DFT results

Within r2SCAN, Pb2CdSSe2 (No. 107) ((001)-plane biaxial strain: -0.8%) is found to have an atomic volume of 26.3 Å^3/atom.